Computed values

| formula | case | theory | remark | result |
|---|---|---|---|---|
| MnP-type MoAs(100) surface | 9.1 Å film | r2SCAN | - | work function 4.83 eV |
| Ga₃AlTe₂SeS | nanosheet | PBE0@PBE | doubtful | electron affinity 3.42 eV |